{"formula": "OsSrCs2O6", "sg": "Fm-3m", "xc": "DFT (r2SCAN)", "V/N [Å3/atom]": 16.9}
{"formula": "ordered SrGe0.5Si0.5N2", "sg": "I-4", "case": "cell parameters taken from Ca2GeSiN4", "xc": "DFT (PBEsol)", "minimum optical phonon frequency ω_min at the Γ point (imaginary modes negative) [cm⁻¹]": 150.0, "average high-frequency dielectric constant": 5.386, "long-wavelength refractive index n∞ averaged over polarisation directions": 2.321, "ne − no": -0.096}
{"formula": "ordered Mg0.5Zn0.25Cd0.25Te", "sg": "Pm", "case": "-1.2% isotropic strain within the (001) plane", "xc": "OFR2", "V/N [Å3/atom]": 31.5}
{"formula": "K2PBr5", "sg": "I4mm", "xc": "SevenNet-l3i5 (machine-learned potential)", "Hill shear modulus [GPa]": 4.76, "E_VRH [GPa]": 12.08, "C11 [GPa]": 16.35, "C12 [GPa]": 5.18, "C13 [GPa]": 5.82, "C33 [GPa]": 12.86}
{"formula": "InIr2Sc", "sg": "Fm-3m", "case": "cell parameters taken from ScNi2In", "xc": "WC+SOC", "mean density of states in a window of roughly ±0.2 eV centred on EF [states/eV per atom]": 0.143}
{"formula": "Al3PtNbTi", "sg": "Amm2", "xc": "hybrid DFT (HSE06)", "mean density of states in a window of roughly ±0.2 eV centred on EF [states/eV per atom]": 0.404, "Hill shear modulus [GPa]": 86.10, "E_VRH [GPa]": 218.4, "Poisson's ratio νH in the Hill approximation": 0.268, "polycrystalline P-wave velocity [km s⁻¹]": 6.050, "polycrystalline transverse sound velocity [km s⁻¹]": 3.404}
{"formula": "LiYSTe", "sg": "R-3m", "xc": "PET-OMAD-S (machine-learned potential)", "C44 [GPa]": 25.41, "Poisson's ratio νH in the Hill approximation": 0.322, "polycrystalline P-wave velocity [km s⁻¹]": 4.092, "polycrystalline transverse sound velocity [km s⁻¹]": 2.095, "Debye temperature (elastic) [K]": 241.6}
{"formula": "AlBNP", "sg": "Pmm2", "case": "-3% isotropic strain within the (010) plane", "xc": "DFT (r2SCAN)", "V/N [Å3/atom]": 10.8}
{"formula": "BaLiOH", "sg": "P4/nmm", "xc": "DFT (LDA)", "electron effective mass m* [mₑ]": 0.45}
{"formula": "ScRbGeBr3Cl3", "sg": "P1", "xc": "PET-OMat-S (machine-learned potential)", "formation enthalpy [eV atom⁻¹]": -1.70}
{"formula": "ordered Ca2AsBr0.5I0.5", "sg": "R-3m", "xc": "DFT (r2SCAN)", "remark": "without LO-TO splitting", "highest-frequency Γ mode without LO–TO splitting [cm⁻¹]": 238}
{"formula": "Mg2Y6Ga3Si", "sg": "I4mm", "case": "-2.4% biaxial strain in the (001) plane", "xc": "DFT (r2SCAN)", "V/N [Å3/atom]": 23.6}
{"formula": "Pb4CGe3", "sg": "Amm2", "xc": "hybrid DFT (HSE06)", "formation enthalpy [eV atom⁻¹]": 0.50}
{"formula": "ordered BaScAs0.5P0.5", "sg": "Imma", "xc": "MACE-MPA-0 (machine-learned potential)", "formation enthalpy [eV atom⁻¹]": -0.96}
{"formula": "BaC2", "sg": "C2/c", "xc": "DFT (LDA)", "V/N [Å3/atom]": 21.9}
{"formula": "Al3Ga3P2Sb4", "sg": "P3m1", "case": "under uniaxial strain of +1.5% in the [11-20] direction", "xc": "hybrid DFT (HSE06)", "computed electronic band gap [eV]": 0.15}